First-principles data

[transition-state theory on optB88-vdW//r2SCAN+rVV10 (no better than guessing on published processes)] a-MoO3 (4.1 OH/nm², model of Mo native oxide) vs. a-HfO2 (6.7 OH/nm²), initial uptake of MoO2Cl2 with no inhibitor, precursor pressure of 10 Pa (remark: r2SCAN+rVV10 missed its lab check on sticking probabilities; first steps on ideal surfaces, not a film's selectivity; one patch of a glass that a learned potential made; the limits are for a further step that takes 1 s or no time; this approach missed its lab check on selectivity; uptake on oxidised Mo is rough): lower limit of log10 of the uptake rate on oxidized Mo over that on HfO2 at 250 °C = -5.5, lower limit of log10 of the uptake rate on oxidized Mo over that on HfO2 at 400 °C = -5.2, lower limit of log10 of the uptake rate on oxidized Mo over that on HfO2 at 550 °C = -4.9, upper limit of the common logarithm of the ratio of the uptake rate on oxidized molybdenum to that on HfO2 at 250 °C = -1.3, upper limit of the common logarithm of the ratio of the uptake rate on oxidized molybdenum to that on HfO2 at 400 °C = -2.0, upper limit of the common logarithm of the ratio of the uptake rate on oxidized molybdenum to that on HfO2 at 550 °C = -2.3